Computed values

| Compound | Symmetry | Case | Functional | Remark | Result |
|---|---|---|---|---|---|
| polar orthorhombic HfO2 | Pca2_1, #29 | complex formed by a substitutional Ta impurity at the Hf site and a substitutional La impurity at the Hf site, charge -1, spin 1/2, about C1 symmetry, nucleus: La with 8 O at 2.21 to 2.89 Å, part of the defect, 3.57 Å from the atom with the most spin | r2SCAN on HSE06 geometries | the electron may be partly the host's own | net spin on the atom (in its Voronoi cell) 0.019 electrons |
| alpha-cristobalite SiO2 (101) surface carrying 4.9 × 10¹⁴ single silanols/cm² | - | band of the Hf-Cl stretch of Cl bonded to Hf (one mode per cell) at the reacting site before the step O-HfCl2(OH)* + H2O → O-HfCl(OH)2* + HCl (earlier: HfCl4 binds at O-H and loses Cl as HCl, then H2O replaces the grafted group's Cl with OH, releasing HCl), 1.6 nm² cell | rev-vdW-DF2 | not checked against measurements; less sure, as it couples to atoms that were held | infrared intensity (per cell, field normal to the surface) 37 km/mol |
| SiO2/GaN (polar faces) | - | O atom (bonded to 1 Si at 1.60 Å and 1 Ga at 1.80 Å with an angle of 118°; 5.2 Å from the defect's centre; 1.1 Å into the amorphous SiO2 from the interface at the Ga face (0001) of GaN) at an O vacancy with added H (charge -1; 0.9 Å into the amorphous SiO2 from the interface at the Ga face (0001) of GaN) in a stack | HSE06 ΔSCF | atoms' shifts narrowly missed their lab check; one small model of the interface; atoms move off their sites | core-level O 1s binding-energy shift (relative to the mean line inside the amorphous SiO2 without the defect) -1.82 eV |
| homogeneous gas reaction MoBr4 + SiF2 → Mo(SiBrF2)Br3 (bond insertion) | - | - | r2SCAN-D4//ωB97X-D3(BJ) | the same calculation in ωB97M-V missed its lab check on activation energies; a lower saddle may exist | transition-state enthalpy at 298 K (relative to the separated reactants, triplet path, step 2 of 2) -80.4 kJ/mol |
| Cu2O (copper oxide) | Pn-3m, #224 | complex formed by a H interstitial defect and a substitutional Cl impurity at the O site, charge 0, C1 symmetry, local vibrational mode: the 3rd highest of 3 | PBEsol at r2SCAN's lattice | the structure may be metastable in r2SCAN; may depend on the cell's size and k-points | harmonic wavenumber 979 cm-1 |
| baddeleyite (ZrO2) | - | complex formed by a substitutional Nb impurity at the Zr site and a substitutional La impurity at the Zr site, in its lowest form at each charge | HSE06 | the supercell may bias an open shell's anisotropy; it may have changed its form; not checked against measurements | change in formation energy at -2% biaxial strain in the (001) plane (charge -1, Fermi level at the valence band top) 431 meV |
| 4H-SiC | - | complex formed by a substitutional vanadium impurity at the Si site and a substitutional Ge impurity at the Si site, 4H polytype, charge 0, spin 1/2, on the hexagonal site of Si and the quasi-cubic site of Si, about Cs symmetry, nucleus: V with 4 C at 1.95 to 1.98 Å, part of the defect and with the most spin | r2SCAN on HSE06 geometries | transition-metal guests' couplings missed their lab check; the orbital term is left out, and may be large | isotropic ⁵¹V hyperfine coupling a -14.1 MHz; axial ⁵¹V hyperfine coupling b (A∥ = a + 2b) -82.0 MHz |
| the first intermediate in the aqueous cleavage of the Ti-N bond of Ti(OH)3-NHTi(OH)3 (a cluster model of the oxidised surface of a nitride of Ti) by HO2⁻ (keeping its O-O bond) | - | 3 further explicit waters, etchant at 1 mol/L, a path on which the metal first binds the new group; at this point: with the bond whole and a new group other than water on the metal | ωB97M-V/SMD//B3LYP-D4 | - | Ti-N Wiberg bond order (bond to the leaving group) 0.50 |
| InGaZnO4 (indium gallium zinc oxide) | P2/m, #10 | complex formed by a F interstitial defect and a substitutional Li impurity at the Zn site, with its cations ordered, net spin 1 μB at charge -1 and 0 μB at charge -2 | HISS | the pair isn't bound at some charges; from an extrapolated curve; such barriers missed their lab check, and real ones can be far lower | classical capture barrier from the configuration-coordinate curves (hole capture at charge -2) 0.13 eV |
| bare Ta(110) slab | - | surface Ta atom (bonded to H and 10 Ta, and to Si of the adsorbate; 0.1 Å above the adsorbate-free surface's top heavy atom) beside the adsorbed product of the step SiH2Cl* → SiH2* + Cl* (earlier: SiH2Cl2 dissociates at its bond to Cl), coverage 0.81 per nm² | PBEsol ΔSCF on r2SCAN+rVV10 geometries | its lab check passed, but had no case like this; the product may have lower forms | core-level Ta 4f7/2 binding energy (from the Fermi level, calibrated to one measured line) 21.93 eV; core-level Ta 4f7/2 binding-energy shift (relative to the substrate's own line) 0.36 eV |
| the aqueous cleavage of the Ga-O bond of Ga(OH)2(H2O)-OGa(OH)2(H2O) (a cluster model of Ga2O3) by HBr | - | 3 further explicit waters, etchant at 1 mol/L, its parts already together, a path on which the metal first binds the new group | LC-ωPBE-D3(BJ)/SMD//B3LYP-D4 | this method missed its lab check; includes the metal's uptake of water; the metal may hold too few waters; forms with a further bridge, which can be much lower, were left out | Gibbs energy of the reactant complex relative to the separated reactants (25 °C) -30.0 kJ/mol; Gibbs energy of the first transition state relative to the separated reactants (Ga-Br forms and H transfer, 25 °C) -15.2 kJ/mol |
| ordered Hf0.5Zr0.5O2 | Pc, #7 | complex formed by a H interstitial defect and a substitutional Y impurity at the Zr site, polar orthorhombic phase, Hf and Zr in alternate (001) planes, charge -1, spin 1/2, about C1 symmetry, nucleus: H with 1 O at 1.01 Å, 2 Hf at 2.40 to 2.41 Å, 1 Zr at 2.50 Å and 1 Y at 2.69 Å, part of the defect, 2.5 Å from the atom with the most spin | DD-PBE0 on HSE06 geometries | this charge is never the stable one | isotropic ¹H hyperfine coupling a 17.9 MHz; axial ¹H hyperfine coupling b (A∥ = a + 2b) 18.9 MHz; net spin on the atom (in its Voronoi cell) 0.207 electrons |
| bare Ru(0001) slab | - | surface Ru atom (bonded to 9 Ru, and to O of the adsorbate; level with the adsorbate-free surface's top heavy atom; one of 2 alike) beside intact adsorbed Si(nPr)(OMe)3, coverage 0.63 per nm² | RPBE ΔSCF on r2SCAN+rVV10 geometries | its lab check passed, but had no case like this | core-level Ru 3d5/2 binding energy (from the Fermi level, calibrated to one measured line) 279.78 eV; core-level Ru 3d5/2 binding-energy shift (relative to the substrate's own line) -0.22 eV |
| rutile SnO2 | P4_2/mnm, #136 | complex formed by a substitutional Zn impurity at the Sn site and a substitutional Nb impurity at the Sn site, charge 0, spin 1/2, about Cs symmetry, nucleus: Zn with 5 O at 2.00 to 2.27 Å, part of the defect, 2.27 Å from the atom with the most spin | HSE06 | - | quadrupole coupling eQVzz/h of ⁶⁷Zn 19.8 MHz; field-gradient asymmetry η 0.51; net spin on the atom (in its Voronoi cell) -0.004 electrons; net s spin on the atom (in its PAW sphere) -0.001 electrons; net p spin on the atom (in its PAW sphere) -0.002 electrons |
| α-Al2O3 | R-3c, #167 | substitutional Ta impurity at the Al site, charge 0, spin 1, about C3 symmetry, nucleus: Al with 6 O at 1.84 to 1.97 Å, 2.85 Å from the atom with the most spin, mean of 3 alike | r2SCAN on HSE06 geometries | - | quadrupole coupling eQVzz/h of ²⁷Al -2.08 MHz; net spin on the atom (in its Voronoi cell) 0.006 electrons |
| a-Ga-Zn-O (cation ratio Ga:Zn = 1:5) | - | Zn atom (bonded to 4 O; 3.48 Å from the defect) at an O vacancy (charge +2; the missing O was bonded to 1 Ga and 2 Zn; nearest metals Zn at 1.8 Å, Zn at 1.8 Å, Ga at 2.9 Å, Zn at 3.1 Å and Zn at 3.5 Å) | LAK on r2SCAN geometries | such values missed their lab check; a learned potential made the glass | quadrupole coupling C_Q of ⁶⁷Zn 20.0 MHz |
| one Cu adatom at the A step of Ti(0001), the step with a square microfacet | - | - | transition-state theory on RPBE with PBEsol's prefactor | the same calculation in r2SCAN+rVV10 missed its lab check on barriers | rate per path of hopping along the step's foot (25 °C) 8.8e+07 s⁻¹; rate per path of hopping along the step's foot (100 °C) 7.2e+08 s⁻¹; rate per path of hopping along the step's foot (250 °C) 7.8e+09 s⁻¹; rate per path of hopping along the step's foot (400 °C) 2.9e+10 s⁻¹ |
| diamond cubic Si | Fd-3m | N on Si's site next to Se on Si's site, charge 0, spin 1/2, about C3v symmetry, nucleus: Si with 4 Si at 2.36 Å, 4.45 Å from the atom with the most spin, mean of 3 alike | PBEsol on HSE06 geometries | the cell is far too small for this state; sensitive to the k-mesh | net spin on the atom (in its Voronoi cell) 0.003 electrons |
| cubic In2O3 | - | complex formed by an O interstitial and a substitutional Ga impurity at the In site, charge +1, spin 1/2, on the In site with 6 O at a mean 2.19 Å, about C1 symmetry, nucleus: Ga with 6 O at 1.90 to 2.21 Å, part of the defect, 2.01 Å from the atom with the most spin | r2SCAN on HSE06 geometries | - | quadrupole coupling eQVzz/h of ⁶⁹Ga 24.8 MHz; net spin on the atom (in its Voronoi cell) -0.006 electrons |
| thermal ALD of MoSi2 on Si-terminated hexagonal MoSi2(10-11) from MoF5, then Si3H8 | - | doses: 10 Pa for 2 s then 100 Pa for 10 s, with 5 s purges | a mean-field microkinetic model on rev-vdW-DF2 (worse than guessing on published processes) | this model missed its lab check; some by-products' volatility is assumed; saturation is unsure, as dense layers rebuild the surface; a dose's limit may be the assumed depth at some temperatures | lowest temperature of the ALD window (scanned from 50 to 400 °C) 75 °C; highest temperature of the ALD window (scanned from 50 to 400 °C) 400 °C |
| bare β-Ga2O3(010) | - | C atom (in C3H9Si; bonded to 3 H and Si; one of 3 alike) of reacted SiHMe3 (split into C3H9Si (on O) and H (on Ga)), coverage 0.73 per nm² | HSE06 ΔSCF on r2SCAN+rVV10 geometries | not checked against measurements; the surface is metastable, as it has a lower form; other products may be lower | core-level C 1s binding-energy shift (relative to C bonded to 3 H and Si in gaseous SiHMe3) -0.15 eV |
| a-In-Zn-O (cation ratio In:Zn = 2:1) | - | O atom (bonded to 1 In and 2 Zn; to 1 In and 3 Zn without the defect; 2.39 Å from the defect) at an O vacancy holding two H (charge +2; as one H on metal and a hydroxyl; the missing O was bonded to 1 In and 2 Zn; nearest metals Zn at 1.7 Å, In at 2.1 Å, Zn at 2.5 Å, In at 3.4 Å and In at 3.5 Å) | LAK on r2SCAN geometries | such values missed their lab check; a learned potential made the glass | quadrupole coupling C_Q of ¹⁷O 3.39 MHz |
| splitting of adsorbed Ir(cod) into adsorbed Ir(cyclo[CCH2CH2CHCHCH2CH2CH]) and adsorbed H on iridium(100) | - | cod: 1,5-cyclooctadiene | rev-vdW-DF2 | this method missed its lab check | activation barrier from the adsorbed reactant 0.55 eV |
| CHOH adsorbed on Rh(111) precovered with 1.9 (EtCp) per nm² | - | 1.57 nm² cell | optB88-vdW//rev-vdW-DF2 | the same calculation in rev-vdW-DF2 missed its lab check on clean surfaces | formation energy (against CH4(g), H2O(g) and H2(g)) 1.26 eV |